DFT results

compound  symmetry  case  theory  result
Cr8Ru5  R-3m, No. 166  -  SevenNet-l3i5 (machine-learned potential)  bulk modulus B_0 227 GPa
ordered In0.5Ga0.5N  P-4m2, No. 115  carbon-on-nitrogen substitution (next to 4 In), 1 in 16  PBEsol  computed occupied-unoccupied gap 0.000 eV